First-principles data

Crystal; Symmetry; Case; Method; Remark; Result; experiment
hexagonal AlFeO₆Rh₂; P6̄m2; -; r2SCAN+U; -; mean atomic volume 10 Å^3/atom; -
hexagonal C₂Co₃; P6₃/mmc; -; DFT (r2SCAN); the magnetic order is undecided; "largest local moment 1.97 μB; volume magnetization μ0M 0.00 T; abs((N_↑ − N_↓)/(N_↑ + N_↓)) at EF 0.00 %; energy of the lowest non-ferromagnetic order relative to the ferromagnetic state -1 meV per magnetic atom"; -
monoclinic Se₅Ti₂; C2/m; -; r2SCAN+rVV10; -; net magnetization 0.0 μ_B/atom; -
trigonal Ba₂INi₂O₁₂Te; P312; -; r2SCAN+U; the magnetic order is undecided; net magnetization 0.1 μ_B/atom; -
Nb; Im-3m; -; DFT (r2SCAN); -; "theoretical density 8.57 g/cm³; cohesive energy of the solid 6.43 eV atom⁻¹; total density of states (TDOS) at EF 1.418 per eV per atom"; density = 8.57 g/cm³ (at STP), cohesive energy = 721.3 kJ/mol (bcc, heat of sublimation)
low-temperature phase MnBi; P63/mmc; -; DFT (r2SCAN); -; "theoretical density 9.01 g/cm³; ΔE vs. competing phases -45 meV per atom; cohesive energy of the solid 2.80 eV atom⁻¹; total density of states (TDOS) at EF 0.37 per eV per atom"; density = 9040 kg/m³ (NiAs type)
monoclinic Fe₂O₃·2H₂O; C2; -; r2SCAN+U+rVV10; -; "shear elastic modulus 19 GPa; E 53 GPa"; -
cubic Ho₄Os₇Si₆; Im3̄m; -; DFT (r2SCAN); 4f moments left out; net magnetization 0.0 μ_B/atom; -
KP3I4; P-1; -; DFT (r2SCAN); -; net magnetization 0.0 μ_B/atom; -
LuWN3; Pnma; -; DFT (r2SCAN); -; mean atomic volume 11 Å^3/atom; -
orthorhombic Ta₃W; Immm; -; DFT (r2SCAN); -; bulk modulus B0 226 GPa; -
rhombohedral AsP₃Y₅; R3m; -; hybrid DFT (HSE06); -; net magnetization 0.0 μ_B/atom; -
orthorhombic O₂P₂Sr₅; Pmn2₁; -; DFT (r2SCAN); -; mean atomic volume 26 Å^3/atom; -
CdIn2S4; Fd-3m; -; DFT (r2SCAN); -; "negative of the reaction energy for O₂ uptake 3.84 eV per molecule; first-step O₂ uptake by mass 40.8 %"; -
orthorhombic FeIr₅; Cmmm; (111) face; DFT (r2SCAN); -; work function 4.9 eV; -
orthorhombic NiP₂S₄Ti₅; Pmma; -; DFT-PBEsol; -; mean atomic volume 15 Å^3/atom; -
V2OCl4; P2; -; r2SCAN+U+rVV10; -; "theoretical density 2.96 g/cm³; ΔE vs. competing phases 74 meV per atom"; -
rhombohedral C₄Cr₃Nb₂; R3̄m; double counting: fixed, bands: pbesol, kelvin: 600; PBEsol+DMFT at 600 K with a fixed double counting; -; relative DMFT spectral weight of the magnetic ions at the poorer gap edge (taken as 0 for no gap or a gap set by a wide band) 0.00 %; -
SrW2O7; P-1; -; DFT (r2SCAN); -; "ΔE vs. competing phases 31 meV per atom; cohesive energy of the solid 6.39 eV atom⁻¹"; -
CuGaO3; Pna21; -; DFT (r2SCAN); -; mean atomic volume 10 Å^3/atom; -
monoclinic SiTa₄; C2/m; -; DFT (r2SCAN); -; "theoretical density 14.54 g/cm³; ΔE vs. competing phases 83 meV per atom; cohesive energy of the solid 7.60 eV atom⁻¹; total density of states (TDOS) at EF 0.63 per eV per atom"; -
Ga2SiTe5; C2/m; -; r2SCAN+rVV10; -; calculated minimum direct band gap 0.82 eV; -
tetragonal GaSi₂Zr; I4/mmm; -; DFT (r2SCAN); -; mean atomic volume 16 Å^3/atom; -
triclinic Cu₂NiO₅Zn; P1̄; -; r2SCAN+U; -; "theoretical density 6.18 g/cm³; ΔE vs. competing phases 117 meV per atom; total density of states (TDOS) at EF 0.10 per eV per atom"; -